DFT results

## Sr4YBi2AlO12 in P2_1/c
r²SCAN+rVV10 results
atomic volume: 14 Å³/atom

## Pd3CuS in Cc
r2SCAN results
atomic volume: 14 Å³/atom

## NaCa12Sn4SbTe18 in Cm
r2SCAN results
atomic volume: 33 Å³/atom

## CuPtS2 in Pmmm
r2SCAN results
atomic volume: 18 Å³/atom